## pyrochlore Dy2Tc2O7
DFT-r2SCAN results
electron density of states mass: 6.8 m_e
effective density of conduction states at 300 K: 4.5e+20 per cm³
distance to the next conduction band of its spin: 0.00 eV
hole mass: 4.3 m_e
hole density of states mass: 4.3 m_e
effective density of valence states at 300 K: 2.2e+20 per cm³

## triclinic YPdF6 (P-1, No. 2)
DFT-r2SCAN results
electron density of states mass: 10 m_e
effective density of conduction states at 300 K: 8.4e+20 per cm³
distance to the next conduction band of its spin: 0.54 eV
hole mass: 22 m_e
hole density of states mass: 15 m_e
effective density of valence states at 300 K: 1.4e+21 per cm³

## Mn2Ti3S8 (C2/m)
DFT-r2SCAN results
electron density of states mass: 1.6 m_e
effective density of conduction states at 300 K: 5.3e+19 per cm³
distance to the next conduction band of its spin: 0.19 eV
hole mass: 2.3 m_e
hole density of states mass: 3.7 m_e
effective density of valence states at 300 K: 1.8e+20 per cm³

## orthorhombic RbDy2CuSeS3 (Cmcm, No. 63)
DFT-r2SCAN results
electron density of states mass: 1.0 m_e
effective density of conduction states at 300 K: 2.5e+19 per cm³
distance to the next conduction band: 0.00 eV
hole mass: 0.86 m_e
hole density of states mass: 1.2 m_e
effective density of valence states at 300 K: 3.5e+19 per cm³

## monoclinic K2PtF8 (C2/m, No. 12)
DFT-r2SCAN results
electron density of states mass: 29 m_e
effective density of conduction states at 300 K: 3.8e+21 per cm³
distance to the next conduction band of its spin: 2.01 eV
hole mass: 48 m_e
hole density of states mass: 21 m_e
effective density of valence states at 300 K: 2.5e+21 per cm³

## tetragonal CsCaICl2 (P4/mmm, No. 123)
r2SCAN+rVV10 results
electron density of states mass: 1.4 m_e
effective density of conduction states at 300 K: 4e+19 per cm³
distance to the next conduction band: 0.00 eV
hole mass: 1.7 m_e
hole density of states mass: 2.8 m_e
effective density of valence states at 300 K: 1.2e+20 per cm³

## trigonal LaPrGeCl2 (P3m1, No. 156)
r2SCAN+rVV10 results
electron density of states mass: 0.98 m_e
effective density of conduction states at 300 K: 2.4e+19 per cm³
distance to the next conduction band: 1.84 eV
hole mass: 1.3 m_e
hole density of states mass: 3.1 m_e
effective density of valence states at 300 K: 1.3e+20 per cm³

## triclinic C10H10N4O2S2 (P-1, No. 2)
r2SCAN+rVV10 results
electron density of states mass: 5.4 m_e
effective density of conduction states at 300 K: 3.1e+20 per cm³
distance to the next conduction band: 0.03 eV
hole mass: 5.6 m_e
hole density of states mass: 5.7 m_e
effective density of valence states at 300 K: 3.4e+20 per cm³

## Sr3Ge2As4 (P21/c)
r2SCAN+rVV10 results
electron density of states mass: 1.9 m_e
effective density of conduction states at 300 K: 6.4e+19 per cm³
distance to the next conduction band: 0.00 eV
hole mass: 0.73 m_e
hole density of states mass: 0.89 m_e
effective density of valence states at 300 K: 2.1e+19 per cm³

## TlMnMoF6 (P-31c)
r2SCAN+U results
electron density of states mass: 1.4 m_e
effective density of conduction states at 300 K: 4.2e+19 per cm³
distance to the next conduction band of its spin: 0.27 eV
distance to the conduction bottom of the other spin: 0.31 eV
hole mass: 4.2 m_e
hole density of states mass: 3.6 m_e

## monoclinic Li4CoGeO6 (C2, No. 5)
r2SCAN+U results
electron density of states mass: 7.7 m_e
effective density of conduction states at 300 K: 5.4e+20 per cm³
distance to the next conduction band of its spin: 0.52 eV
distance to the conduction bottom of the other spin: 0.20 eV
hole mass: 2.7 m_e
hole density of states mass: 3.1 m_e

## Ra2Fe2OSe2F2 (I4/mmm)
DFT-r2SCAN results
electron density of states mass: 14 m_e
effective density of conduction states at 300 K: 1.3e+21 per cm³
distance to the next conduction band of its spin: 0.51 eV
hole mass: 7.1 m_e
hole density of states mass: 7.8 m_e
effective density of valence states at 300 K: 5.4e+20 per cm³

## orthorhombic RbBaCrO4 (Pnma, No. 62)
r2SCAN+U results
electron density of states mass: 3.7 m_e
effective density of conduction states at 300 K: 1.8e+20 per cm³
distance to the next conduction band of its spin: 0.00 eV
distance to the conduction bottom of the other spin: 0.85 eV
hole mass: 4.0 m_e
hole density of states mass: 2.6 m_e

## KLiBeF4 (P63)
DFT-r2SCAN results
electron density of states mass: 0.66 m_e
effective density of conduction states at 300 K: 1.4e+19 per cm³
distance to the next conduction band: 1.36 eV
hole mass: 9.9 m_e
hole density of states mass: 18 m_e
effective density of valence states at 300 K: 1.8e+21 per cm³

## Li5BSe4 (Pmmn)
DFT-r2SCAN results
electron density of states mass: 1.1 m_e
effective density of conduction states at 300 K: 3e+19 per cm³
distance to the next conduction band: 0.25 eV
hole mass: 1.3 m_e
hole density of states mass: 3.8 m_e
effective density of valence states at 300 K: 1.9e+20 per cm³

## hexagonal CsAgTe (P-6m2, No. 187)
r2SCAN+rVV10 results
electron density of states mass: 0.15 m_e
effective density of conduction states at 300 K: 1.5e+18 per cm³
distance to the next conduction band: 1.35 eV
hole mass: 0.41 m_e
hole density of states mass: 1.2 m_e
effective density of valence states at 300 K: 3.1e+19 per cm³

## orthorhombic MgZr2O5 (Cmcm, No. 63)
DFT-r2SCAN results
electron density of states mass: 2.2 m_e
effective density of conduction states at 300 K: 8.3e+19 per cm³
distance to the next conduction band: 0.00 eV
hole mass: 1.6 m_e
hole density of states mass: 5.2 m_e
effective density of valence states at 300 K: 3e+20 per cm³

## monoclinic K2CePuS4 (P2/m, No. 10)
r2SCAN+rVV10 results
electron density of states mass: 5.8 m_e
effective density of conduction states at 300 K: 3.5e+20 per cm³
distance to the next conduction band of its spin: 0.16 eV
distance to the conduction bottom of the other spin: 0.12 eV
hole density of states mass: 15 m_e
effective density of valence states at 300 K: 1.4e+21 per cm³

## triclinic SrAl2(P2O7)2 (P-1, No. 2)
DFT-r2SCAN results
electron density of states mass: 0.64 m_e
effective density of conduction states at 300 K: 1.3e+19 per cm³
distance to the next conduction band: 1.50 eV
hole mass: 6.7 m_e
hole density of states mass: 9.0 m_e
effective density of valence states at 300 K: 6.8e+20 per cm³

## trigonal CsK3Cd2H8 (P-3m1, No. 164)
DFT-r2SCAN results
electron density of states mass: 0.94 m_e
effective density of conduction states at 300 K: 2.3e+19 per cm³
distance to the next conduction band: 1.52 eV
hole mass: 3.6 m_e
hole density of states mass: 9.6 m_e
effective density of valence states at 300 K: 7.5e+20 per cm³

## monoclinic Cs2CdPH (P2_1/m, No. 11)
r2SCAN+rVV10 results
electron density of states mass: 1.4 m_e
effective density of conduction states at 300 K: 4.2e+19 per cm³
distance to the next conduction band: 0.00 eV
hole mass: 3.4 m_e
hole density of states mass: 8.7 m_e
effective density of valence states at 300 K: 6.4e+20 per cm³

## Li3CeNp2S6 (C2/m)
DFT-r2SCAN results
electron density of states mass: 0.64 m_e
effective density of conduction states at 300 K: 1.3e+19 per cm³
distance to the next conduction band of its spin: 0.43 eV
distance to the conduction bottom of the other spin: 0.49 eV
hole density of states mass: 20 m_e
effective density of valence states at 300 K: 2.2e+21 per cm³

## cubic Cs2SbCl7 (Fm-3m, No. 225)
r2SCAN+rVV10 results
electron density of states mass: 0.32 m_e
effective density of conduction states at 300 K: 4.6e+18 per cm³
distance to the next conduction band: 3.75 eV
hole mass: 1.2 m_e
hole density of states mass: 9.4 m_e
effective density of valence states at 300 K: 7.2e+20 per cm³

## triclinic Ba2AlS4 (P-1, No. 2)
r2SCAN+rVV10 results
electron density of states mass: 2.5 m_e
effective density of conduction states at 300 K: 1e+20 per cm³
distance to the next conduction band: 0.00 eV
hole mass: 1.8 m_e
hole density of states mass: 3.6 m_e
effective density of valence states at 300 K: 1.7e+20 per cm³